ZnAlSiN3 (I-42d) was studied in DD-RSH-CAM with spin-orbit coupling, where its calculated difference between the lowest direct and fundamental band gaps (E_dir − Eg) in DD-RSH-CAM equals 0.20 eV.
Within DD-RSH-CAM with spin-orbit coupling, MgPdTeO6 (Pnc2) is found to have a calculated difference between the lowest direct and fundamental band gaps (E_dir − Eg) in DD-RSH-CAM of 0.02 eV.
Tl3Zn2Ta3O14 (R-3m) was studied in DD-RSH-CAM with spin-orbit coupling, where its calculated difference between the lowest direct and fundamental band gaps (E_dir − Eg) in DD-RSH-CAM equals 0.17 eV.
Within DD-RSH-CAM with spin-orbit coupling, hexagonal Ga2S3 (P61) is found to have a calculated difference between the lowest direct and fundamental band gaps (E_dir − Eg) in DD-RSH-CAM of 0.00 eV.
La3Bi5O12 (I-43m) was studied in DD-RSH-CAM with spin-orbit coupling, where its calculated difference between the lowest direct and fundamental band gaps (E_dir − Eg) in DD-RSH-CAM equals 0.01 eV.
Zn2InGaO5 (P6_3/mmc) was studied in DD-RSH-CAM with spin-orbit coupling, where its calculated difference between the lowest direct and fundamental band gaps (E_dir − Eg) in DD-RSH-CAM equals 0.00 eV.
scheelite-type BaWO4 (I41/a) was studied in DD-RSH-CAM with spin-orbit coupling, where its calculated difference between the lowest direct and fundamental band gaps (E_dir − Eg) in DD-RSH-CAM equals 0.07 eV.
Within DD-RSH-CAM, T2-MgAl2C2 (P-3m1) is found to have a calculated difference between the lowest direct and fundamental band gaps (E_dir − Eg) in DD-RSH-CAM of 1.36 eV.
half-Heusler TiIrSb was studied in DD-RSH-CAM with spin-orbit coupling, where its calculated difference between the lowest direct and fundamental band gaps (E_dir − Eg) in DD-RSH-CAM equals 0.84 eV.
Within DD-RSH-CAM with spin-orbit coupling, alpha-Bi2O2(SeO3) is found to have a calculated difference between the lowest direct and fundamental band gaps (E_dir − Eg) in DD-RSH-CAM of 0.05 eV.
RbLiO (Pnma) was studied in DD-RSH-CAM with spin-orbit coupling, where its calculated difference between the lowest direct and fundamental band gaps (E_dir − Eg) in DD-RSH-CAM equals 0.04 eV.
Within DD-RSH-CAM with spin-orbit coupling, Ag2HgGeS4 (Pc) is found to have a calculated difference between the lowest direct and fundamental band gaps (E_dir − Eg) in DD-RSH-CAM of 0.00 eV.